Calculated properties

formula & space group & system & functional & result \\
\hline
RuB2-type osmium diboride & - & under an applied pressure of 6 GPa & r2SCAN meta-GGA & distance from B to its farthest first-shell neighbor 1.888 angstrom; ΔV/V -1.779 % \\
B$_2$NP & Pmc2$_1$ & (100)-plane biaxial strain: -2.4% & r2SCAN meta-GGA & distance from B to its farthest first-shell neighbor 1.676 angstrom; lattice strain perpendicular to the (100) planes 0.686 % \\
AgCuB$_2$S$_2$Se$_2$ & C2 & (010)-plane biaxial strain: +1.6% & r2SCAN meta-GGA & distance from B to its farthest first-shell neighbor 2.118 angstrom; lattice strain perpendicular to the (010) planes -2.107 % \\
Zr2VB4 & Immm & - & r2SCAN meta-GGA & distance from B to its farthest first-shell neighbor 1.772 angstrom \\
B$_3$N$_2$P & C222 & under an applied pressure of 3 GPa & r2SCAN meta-GGA & distance from B to its farthest first-shell neighbor 1.841 angstrom; ΔV/V -1.083 % \\
GaBNP & Pmc2$_1$ & -3.6% [100] uniaxial strain & r2SCAN meta-GGA & distance from B to its farthest first-shell neighbor 1.674 angstrom; mean transverse normal strain 0.589 % \\
CuBOSe & Cc & under an applied pressure of 3 GPa & DFT (PBEsol) & distance from B to its farthest first-shell neighbor 1.407 angstrom; ΔV/V -4.143 % \\
B4P3Sb & Amm2 & +0.75% uniaxial strain along [100] & r2SCAN meta-GGA & distance from B to its farthest first-shell neighbor 2.190 angstrom; mean transverse normal strain -0.091 % \\
AlBN$_2$ & Pm & (100)-plane biaxial strain: +1.2% & r2SCAN+rVV10 & distance from B to its farthest first-shell neighbor 1.368 angstrom; lattice strain perpendicular to the (100) planes -0.546 % \\
B5N3PAs & Imm2 & - & r2SCAN meta-GGA & distance from B to its farthest first-shell neighbor 1.937 angstrom \\
AlBAsSb & Pmm2 & +3% [001] uniaxial strain & r2SCAN meta-GGA & distance from B to its farthest first-shell neighbor 2.321 angstrom; mean transverse normal strain -0.794 % \\
MgSrBaB$_2$S$_6$ & Cm & (100)-plane biaxial strain: -2% & r2SCAN meta-GGA & distance from B to its farthest first-shell neighbor 1.819 angstrom; lattice strain perpendicular to the (100) planes 1.479 % \\
TiCuB & Cmcm & -1.5% biaxial strain in the (001) plane & r2SCAN meta-GGA & distance from B to its farthest first-shell neighbor 1.761 angstrom; lattice strain perpendicular to the (001) planes 0.878 % \\
AlB$_2$P$_2$As & Imm2 & under an applied pressure of 5 GPa & HSE06 hybrid DFT & distance from B to its farthest first-shell neighbor 2.058 angstrom; ΔV/V -3.564 % \\
Al$_3$BP$_3$As & Pmm2 & (001)-plane biaxial strain: -1% & r2SCAN meta-GGA & distance from B to its farthest first-shell neighbor 2.135 angstrom; lattice strain perpendicular to the (001) planes 0.781 % \\
B$_3$As$_2$Sb & Imm2 & - & DFT (PBEsol) & distance from B to its farthest first-shell neighbor 2.260 angstrom \\
B$_4$P$_3$N & Imm2 & (010)-plane biaxial strain: +2% & r2SCAN+rVV10 & distance from B to its farthest first-shell neighbor 1.848 angstrom; lattice strain perpendicular to the (010) planes 0.198 % \\
BFCl$_2$ & Cmcm & under an applied pressure of 6 GPa & HSE06+D3 & distance from B to its farthest first-shell neighbor 1.319 angstrom; ΔV/V -32.04 % \\
B$_3$NP$_2$ & Imm2 & +1.5% [010] uniaxial strain & r2SCAN meta-GGA & distance from B to its farthest first-shell neighbor 1.743 angstrom; mean transverse normal strain -0.196 % \\
Mg$_2$BN$_2$Br & C2/c & under an applied pressure of 2 GPa & r2SCAN meta-GGA & distance from B to its farthest first-shell neighbor 1.332 angstrom; ΔV/V -2.749 % \\
V2B3 & Cmcm & - & r2SCAN meta-GGA & distance from B to its farthest first-shell neighbor 1.757 angstrom \\
Rh$_2$TaB$_4$ & Immm & - & r2SCAN meta-GGA & distance from B to its farthest first-shell neighbor 1.844 angstrom \\
GaB4As3PSb & P1 & - & r2SCAN meta-GGA & distance from B to its farthest first-shell neighbor 2.287 angstrom \\
AlBP$_2$ & Pmn2$_1$ & - & r2SCAN meta-GGA & distance from B to its farthest first-shell neighbor 2.083 angstrom \\
Mn2AlB2 MAB phase & Cmmm & +2% biaxial strain in the (001) plane & r2SCAN meta-GGA & distance from B to its farthest first-shell neighbor 1.767 angstrom; lattice strain perpendicular to the (001) planes -0.762 % \\